Simulation summary

crystal	space group	system	theory	remark	result
Ti9TaPd17	No. 107	-	optB88-vdW	-	density of electronic states g(E) within roughly 0.4 eV on either side of the Fermi level 0.742 states/eV per atom
Al4SnSiTe2	No. 82	-	WC	-	atomic volume 28.0 Å3/atom
Mn4GaC2As	P-6m2	(11-20) surface, 5.8 Å film	PBEsol+DMFT	-	long-time d-shell moment in the paramagnet (maximum over sites) 2.427 Bohr magnetons; largest instantaneous d-shell moment m_inst 2.887 Bohr magnetons
WCo5Al4	No. 123	(1 1 0) surface, 7.8 Å thick film	HSE06	doubtful: it includes the strain energy of another functional's geometry	surface energy 2.75 J m⁻²
Pd8CuIn2	-	film, in (100) orientation,, thickness ≈ 13 Å, indices referred to the ordered cell	SG4	-	E_vac − EF 4.28 eV
Zr2N2Te	No. 164	-	SCAN+rVV10	-	density of electronic states g(E) within roughly 0.4 eV on either side of the Fermi level 0.109 states/eV per atom
Np3Se4	No. 220	-	rMS-RPBEl	-	density of electronic states g(E) within roughly 0.4 eV on either side of the Fermi level 2.342 states/eV per atom; spin polarisation in the vicinity of the Fermi level 99.14 %; largest atomic spin magnetic moment 4.096 Bohr magnetons
Li2BaSrBi2	No. 164	(11-20) surface, 4.9 Å thick film	LDA	doubtful: it includes the strain energy of another functional's geometry	surface energy 0.66 J m⁻²